monoclinic GeSc₆Se₃Si₂ in C2/m; PET-OMat-S (machine-learned potential); G_VRH 42.22 GPa; E_VRH 106.2 GPa; largest normal-mode wavenumber at the simulation cell's Brillouin-zone center 329.7 cm^-1; formation energy referenced to the R3̄m phases of Sc₂GeSe and Sc₂SiSe 0.065 meV atom⁻¹; Poisson's ratio νH in the Hill approximation 0.258; longitudinal sound velocity vl (polycrystalline) 5.532 km s⁻¹
cubic Pt₆SbSn in Fm3̄m; PET-OMat-S (machine-learned potential); G_VRH 34.58 GPa; E_VRH 97.56 GPa; elastic stiffness constant C11 227.2 GPa; elastic stiffness constant C12 159.6 GPa; elastic stiffness constant C44 35.09 GPa; Poisson's ratio νH in the Hill approximation 0.411
orthorhombic CaMg₂Se₃ in Immm; MACE-MPA-0 (machine-learned potential); G_VRH 35.41 GPa; E_VRH 87.63 GPa; Poisson's ratio νH in the Hill approximation 0.237; longitudinal sound velocity vl (polycrystalline) 5.104 km s⁻¹; speed of sound (shear waves, polycrystal) 2.995 km s⁻¹; Debye temperature from elastic constants 348.4 K
rhombohedral AlAsInP in R3m; r²SCAN; G_VRH 38.96 GPa; E_VRH 99.05 GPa; elastic stiffness constant C11 132.0 GPa; elastic stiffness constant C12 46.52 GPa; elastic stiffness constant C13 37.70 GPa
tetragonal AlGeRu₄Zn₂ in P4/mmm; SevenNet-l3i5 (machine-learned potential); G_VRH 51.69 GPa; E_VRH 141.8 GPa; elastic stiffness constant C11 260.2 GPa; elastic stiffness constant C12 142.3 GPa; elastic stiffness constant C13 156.5 GPa; elastic stiffness constant C33 230.0 GPa
cubic AlF₆Y in Fm3̄m; PET-OMat-S (machine-learned potential); G_VRH 44.10 GPa; E_VRH 114.2 GPa; elastic stiffness constant C11 240.3 GPa; elastic stiffness constant C12 18.87 GPa; elastic stiffness constant C44 21.13 GPa; Poisson's ratio νH in the Hill approximation 0.295
triclinic Al₂O₁₁Si₃Sn in P1; SevenNet-0+D3(BJ) (machine-learned potential); G_VRH 29.80 GPa; E_VRH 76.21 GPa; largest normal-mode wavenumber at the simulation cell's Brillouin-zone center 1085 cm^-1; Poisson's ratio νH in the Hill approximation 0.279
tetragonal Al₂InN₄Y in I4̄; PET-OMAD-S+D3(BJ) (machine-learned potential); G_VRH 55.86 GPa; E_VRH 150.1 GPa; elastic stiffness constant C11 220.7 GPa; elastic stiffness constant C12 136.3 GPa; elastic stiffness constant C13 141.4 GPa; elastic stiffness constant C33 174.3 GPa
cubic Ag₇Ni in Fm3̄m; EAM (force field); G_VRH 36.63 GPa; E_VRH 99.20 GPa; elastic stiffness constant C11 140.0 GPa; elastic stiffness constant C12 100.0 GPa; elastic stiffness constant C44 54.91 GPa; Poisson's ratio νH in the Hill approximation 0.354
triclinic BaCaGe₄O₁₀ in P1; PBEsol; G_VRH 54.47 GPa; E_VRH 141.1 GPa; largest normal-mode wavenumber at the simulation cell's Brillouin-zone center 814.8 cm^-1; Poisson's ratio νH in the Hill approximation 0.296; longitudinal sound velocity vl (polycrystalline) 5.892 km s⁻¹; speed of sound (shear waves, polycrystal) 3.173 km s⁻¹
orthorhombic InMg₄Pd₂Sr in Immm; SevenNet-0 (machine-learned potential); G_VRH 15.97 GPa; E_VRH 42.66 GPa; largest normal-mode wavenumber at the simulation cell's Brillouin-zone center 261.3 cm^-1; Poisson's ratio νH in the Hill approximation 0.336; longitudinal sound velocity vl (polycrystalline) 3.747 km s⁻¹; speed of sound (shear waves, polycrystal) 1.862 km s⁻¹
tetragonal La₄O₈Pd₃ in I4/mmm; MACE-MPA-0 (machine-learned potential); G_VRH 29.14 GPa; E_VRH 81.12 GPa; elastic stiffness constant C11 254.5 GPa; elastic stiffness constant C12 148.0 GPa; elastic stiffness constant C13 57.68 GPa; elastic stiffness constant C33 159.5 GPa
Ru2GeSi in Fm-3m; MACE-MPA-0 (machine-learned potential); G_VRH 97.27 GPa; E_VRH 262.4 GPa; elastic stiffness constant C11 487.7 GPa; elastic stiffness constant C12 189.2 GPa; elastic stiffness constant C44 72.56 GPa; Poisson's ratio νH in the Hill approximation 0.349
pyrochlore Lu2Hf2O7 in Fd-3m; PBEsol; G_VRH 97.69 GPa; E_VRH 248.7 GPa; elastic stiffness constant C11 331.5 GPa; elastic stiffness constant C12 107.7 GPa; elastic stiffness constant C44 89.22 GPa
tetragonal H₄PtSr₂ in I4/mmm; LDA+SOC; G_VRH 29.20 GPa; E_VRH 74.09 GPa; elastic stiffness constant C11 96.63 GPa; elastic stiffness constant C12 32.57 GPa; elastic stiffness constant C13 31.56 GPa
cubic FeRuTaZn in F4̄3m; SevenNet-l3i5 (machine-learned potential); G_VRH 44.44 GPa; E_VRH 125.3 GPa; elastic stiffness constant C11 266.1 GPa; elastic stiffness constant C12 212.4 GPa; elastic stiffness constant C44 62.33 GPa; Poisson's ratio νH in the Hill approximation 0.409